We ran HSE06 on an Al atom (bonded to 3 O at 1.79 to 1.81 Å and 1 Al at 2.46 Å; 1.6 Å from the defect's centre; 6.9 Å into the amorphous Al2O3 from the other interface) at an O vacancy (charge 0; 6.7 Å into the amorphous Al2O3 from the interface) in a stack of Al2O3 on Si(001) (remark: one small model of the interface; includes a wider rearrangement of the stack) and found that its intrinsic-atomic-orbital (IAO) charge of Al (ground state) is 0.94 e.

When an Al atom (bonded to 3 O at 1.71 to 1.77 Å and 1 N at 1.91 Å; bonded to the added N; 0.4 Å into the amorphous Al2O3 from the interface) at an O vacancy with added N (charge +3; spin moment 2 μB; 1.1 Å into the amorphous In3GaZn2O8 from the interface) in a stack of amorphous Al2O3/amorphous In3GaZn2O8 heterostructure is calculated with HSE06 (remark: one small model of the interface; includes a wider rearrangement of the stack; atoms move off their sites), the intrinsic-atomic-orbital (IAO) charge of Al (ground state) is 1.30 e.